Task: estimate the DFT-r2SCAN result for TiTaNb2C4 (#10).
Answer: unscreened plasma energy of free electrons 6.49 eV, least unscreened plasma energy over polarisations 6.26 eV, lowest plasmon 23.12 eV, plasmonic quality −ε1/ε2 at 633 nm 0.02, sunlight absorbed by an opaque piece 42 % and daylight through a 10 nm film 45 %

Q: What does DFT-r2SCAN give for SrAg3Sn (#8)?
A: The unscreened plasma energy of free electrons is 3.96 eV, the least unscreened plasma energy over polarisations is 3.55 eV, the lowest plasmon is 8.64 eV, the plasmonic quality −ε1/ε2 at 633 nm is 0.17, the sunlight absorbed by an opaque piece is 40 % and the daylight through a 10 nm film is 22 %.

Q: What does DFT-r2SCAN give for Sc3RuGa3 (#12)?
A: The unscreened plasma energy of free electrons is 3.14 eV, the least unscreened plasma energy over polarisations is 1.41 eV, the lowest plasmon is 14.68 eV, the plasmonic quality −ε1/ε2 at 633 nm is 0.07, the sunlight absorbed by an opaque piece is 43 % and the daylight through a 10 nm film is 29 %.

Q: What does DFT-r2SCAN give for Ti4NbIr5 (#123)?
A: The unscreened plasma energy of free electrons is 4.76 eV, the least unscreened plasma energy over polarisations is 3.82 eV, the lowest plasmon is 12.80 eV, the sunlight absorbed by an opaque piece is 42 %, the daylight through a 10 nm film is 13 % and the width of hyperbolic range is 0.00 eV.

Task: estimate the DFT-r2SCAN result for Ti4Co7Ge6 (#229).
Answer: unscreened plasma energy of free electrons 1.19 eV, lowest plasmon 19.17 eV, sunlight absorbed by an opaque piece 44 %, daylight through a 10 nm film 17 % and mean interband ε2 from 800 to 2500 nm 32

Task: estimate the DFT-r2SCAN result for Ti6PtTe2 (#189).
Answer: unscreened plasma energy of free electrons 2.54 eV, least unscreened plasma energy over polarisations 1.47 eV, lowest plasmon 17.51 eV, plasmonic quality −ε1/ε2 at 633 nm 0.14, sunlight absorbed by an opaque piece 41 % and daylight through a 10 nm film 23 %

Task: estimate the r2SCAN+rVV10 result for Y2SnSe (#166).
Answer: unscreened plasma energy of free electrons 2.68 eV, least unscreened plasma energy over polarisations 2.27 eV, lowest plasmon 15.04 eV, sunlight absorbed by an opaque piece 58 %, daylight through a 10 nm film 36 % and width of hyperbolic range 0.00 eV

Task: estimate the DFT-r2SCAN result for InTiSe2 (#187).
Answer: unscreened plasma energy of free electrons 3.49 eV, least unscreened plasma energy over polarisations 2.10 eV, lowest plasmon 7.16 eV, sunlight absorbed by an opaque piece 53 %, daylight through a 10 nm film 46 % and width of hyperbolic range 0.03 eV

Task: estimate the DFT-r2SCAN result for YAu2Al (#194).
Answer: unscreened plasma energy of free electrons 4.74 eV, least unscreened plasma energy over polarisations 3.98 eV, lowest plasmon 13.26 eV, plasmonic quality −ε1/ε2 at 633 nm 0.07, sunlight absorbed by an opaque piece 41 % and daylight through a 10 nm film 35 %

Task: estimate the DFT-r2SCAN result for Y8AsP4S3 (#166).
Answer: unscreened plasma energy of free electrons 4.56 eV, least unscreened plasma energy over polarisations 4.45 eV, lowest plasmon 1.55 eV, width of clear window above plasmon 0.35 eV, sunlight absorbed by an opaque piece 56 % and daylight through a 10 nm film 66 %

Q: What does DFT-r2SCAN give for YMg2Ga2 (#139)?
A: The unscreened plasma energy of free electrons is 4.40 eV, the least unscreened plasma energy over polarisations is 4.10 eV, the lowest plasmon is 13.15 eV, the plasmonic quality −ε1/ε2 at 633 nm is 0.49, the sunlight absorbed by an opaque piece is 38 % and the daylight through a 10 nm film is 29 %.

Task: estimate the r2SCAN+rVV10 result for MgInBi2 (#123).
Answer: unscreened plasma energy of free electrons 7.38 eV, least unscreened plasma energy over polarisations 5.87 eV, lowest plasmon 11.90 eV, plasmonic quality −ε1/ε2 at 633 nm 0.61, sunlight absorbed by an opaque piece 27 % and daylight through a 10 nm film 15 %

Task: estimate the DFT-r2SCAN result for Sc2Cu2In (#136).
Answer: unscreened plasma energy of free electrons 3.18 eV, least unscreened plasma energy over polarisations 2.58 eV, lowest plasmon 13.16 eV, plasmonic quality −ε1/ε2 at 633 nm 0.13, sunlight absorbed by an opaque piece 42 % and daylight through a 10 nm film 26 %

Task: estimate the DFT-r2SCAN result for Zn2In2Sn (#10).
Answer: unscreened plasma energy of free electrons 8.85 eV, least unscreened plasma energy over polarisations 8.43 eV, lowest plasmon 11.75 eV, plasmonic quality −ε1/ε2 at 633 nm 1.9, sunlight absorbed by an opaque piece 14 % and daylight through a 10 nm film 13 %

Q: What does DFT-r2SCAN give for Ba2W2N5 (#12)?
A: The unscreened plasma energy of free electrons is 1.65 eV, the least unscreened plasma energy over polarisations is 0.20 eV, the lowest plasmon is 0.97 eV, the interband onset is 0.97 eV, the width of clear window above plasmon is 0.00 eV and the sunlight absorbed by an opaque piece is 73 %.

Q: What does DFT-r2SCAN give for Ba3Zn2In3 (#12)?
A: The unscreened plasma energy of free electrons is 3.06 eV, the least unscreened plasma energy over polarisations is 2.02 eV, the lowest plasmon is 9.37 eV, the plasmonic quality −ε1/ε2 at 633 nm is 0.46, the sunlight absorbed by an opaque piece is 42 % and the daylight through a 10 nm film is 37 %.